Simulation summary

Formula	Case	Method	Remark	Result
Pca2₁ HfO2 with 12.5% Ce on the cation sites	(111) layer under equibiaxial strain of -2%, one Hf28Ce4O64 special quasi-random cell, domain-wall-free switching through Pbcm with oxygen displaced across the cation layers	LDA	the same calculation in r2SCAN+rVV10 missed its lab check; real films switch at far lower fields	intrinsic coercive field from the path's steepest slope (forward) 18.8 MV/cm; intrinsic coercive field from the path's steepest slope (backward) 16.0 MV/cm
nitrogen on the oxygen site near the interface of a-Al2O3 on a-InGa3Zn2O8	d = 1.1 Å from interface 1 into a-InGa3Zn2O8, first shell 2 Ga / 1 In	HSE06	one site in one model; a metastable level; the glass itself may hold the carrier; includes a wider rearrangement of the stack; not converged with the cell's size; this method missed its lab check; includes rebonding	mass-weighted displacement ΔQ between the charge states (+1/0) 27.3 amu^½ Å